Simulation summary

Task: estimate the r2SCAN result for the (1 0 0) surface of Pb3(AsO4)2 (P2_1/c).
Answer: surface energy per unit area 0.24 J m⁻²

Task: estimate the r2SCAN result for the (1 0 0) surface of monoclinic Ta6S.
Answer: surface energy per unit area 2.24 J m⁻²

Q: What does r²SCAN+rVV10 give for the (1 1 4) surface of (XeF2)(IF5) (I4/m)?
A: The surface energy per unit area is 0.16 J m⁻².

Q: What does r2SCAN give for the (0 1 1) surface of Ba3Pt4Bi4 (Immm) (remark: perhaps lowered by a distortion)?
A: The surface energy per unit area is 0.56 J m⁻².

Q: What does r2SCAN give for the (10-11) surface of HgHf4N3 (P6_3/mmc)?
A: The surface energy per unit area is 1.98 J m⁻².

Q: What does r2SCAN give for the (0 0 1) surface of YMoO3 (Pnma)?
A: The surface energy per unit area is 1.65 J m⁻².

Q: What does RPBE give for the (0001) surface of CdSn2As2 (R-3m)?
A: The surface energy per unit area is 0.20 J m⁻².

Task: estimate the r²SCAN+rVV10 result for the (3 1 0) surface of Hf3NbO (Pm-3m).
Answer: surface energy per unit area 2.39 J m⁻²

Q: What does r2SCAN give for the (2 1 1) surface of HfNb2Mo (Fm-3m)?
A: The surface energy per unit area is 2.35 J m⁻².

Q: What does r2SCAN give for the (3 3 1) surface of Zr4Ni2N (Fd-3m) (NSP calculation)?
A: The surface energy per unit area is 2.14 J m⁻².

Q: What does r2SCAN give for the (02-21) surface of Ba8La15CrO32 (R-3m)?
A: The surface energy per unit area is 0.94 J m⁻².

Q: What does r2SCAN give for the (0 0 1) surface of ordered AuGaTe0.5S1.5 (C2)?
A: The surface energy per unit area is 0.11 J m⁻².

Q: What does r²SCAN+rVV10 give for the (0001) surface of Ti3AlB4 (P-6m2)?
A: The surface energy per unit area is 2.39 J m⁻².

Task: estimate the r2SCAN result for the (0001) surface of Y4TiN4 (R-3m).
Answer: surface energy per unit area 1.31 J m⁻²

Q: What does r2SCAN give for the (2 1 3) surface of AgCu2AsS4 (I-42m) (remark: may be polar)?
A: The surface energy per unit area is 0.38 J m⁻².

Task: estimate the r²SCAN+rVV10 result for the (0 0 1) surface of ZnAuB4C16N16 (C2/m).
Answer: surface energy per unit area 0.22 J m⁻²